Calculated properties

tetratitanium heptaoxide (Ti4O7) (P-1, #2) by DFT-PBE => ΔEf -2.97 eV/atom [observed: formation enthalpy -3389.6 kJ/mol (298 K)]
cubic strontium difluoride (Fm-3m, #225) by r²SCAN+D3 => ΔEf -4.28 eV/atom [observed: formation enthalpy -290.5 kcal/mol]
tetragonal LaC2 (I4/mmm) by r²SCAN+rVV10 => ΔEf -0.33 eV/atom [observed: formation enthalpy -17 kcal/mol, or -0.246 eV/atom (298 K)]
strontium tetraborate (SrB4O7) (Pmn21, #31) by HSE06+D3 => ΔEf -2.80 eV/atom [observed: formation enthalpy -3332.6 kJ/mol (orthorhombic, 298 K)]
hexagonal tantalum disilicide by HSE06+D3 => ΔEf -0.69 eV/atom [observed: formation enthalpy -28.5 kcal/mol (hexagonal, 298 K)]
orthorhombic perovskite samarium scandium oxide by r²SCAN+rVV10 => ΔEf -3.89 eV/atom
A15 V3Sn (Pm-3n) by DFT-PBEsol => ΔEf -0.10 eV/atom [observed: formation enthalpy -66.9 kJ/mol, or -0.173 eV/atom (cubic, 298 K)]
BaLa2In2Se7 (Pbam, #55) by rev-vdW-DF2 => ΔEf -1.48 eV/atom